{"compound": "W2NbS4Se2", "space_group": "Cm", "method": "r2SCAN+rVV10", "theoretical energy band gap [eV]": 0.00}
{"compound": "AlIn4As2Sb3", "space_group": "R3m", "system": "(11-20) surface, 9.0 Å thick film", "method": "GGA-PBEsol", "remark": "doubtful: it includes the strain energy of another functional's geometry", "surface energy per unit area [J/m^2]": 0.46}
{"compound": "rutile VO2", "space_group": "P42/mnm", "system": "(100) surface, 4.6 Å thick film", "method": "r²SCAN", "remark": "doubtful: it includes the strain energy of another functional's geometry", "surface energy per unit area [J/m^2]": 0.98}
{"compound": "ZnBe3SSe3", "space_group": "R3m", "method": "MACE-MPA-0+D3(BJ) (machine-learned potential)", "bulk elastic modulus [GPa]": 88}
{"compound": "GeSi3", "space_group": "P2/m", "system": "neutral Si vacancy (next to 4 Si), 32-atom cell", "method": "GGA-PBEsol", "remark": "doubtful", "total magnetic moment per cell [μ_B]": 0.103, "max. atomic spin moment m_s [μ_B]": 0.020}
{"compound": "Si5Ge7N16", "space_group": "P1", "system": "neutral nitrogen vacancy (site 16 of 16), 28-atom cell, chemical potentials of the pure elements", "method": "SCAN", "remark": "doubtful: it includes the strain energy of another functional's geometry", "ΔE_f [eV]": 4.14}
{"compound": "ZrSe3", "space_group": "P21/m", "system": "2D form, 1 layer thick", "method": "rev-vdW-DF2", "electron affinity χ [eV]": 5.20}
{"compound": "Li4SSe", "space_group": "R-3m", "system": "(11-20) surface, 4.2 Å film", "method": "PBE+D4", "ionization potential (IP) [eV]": 5.21}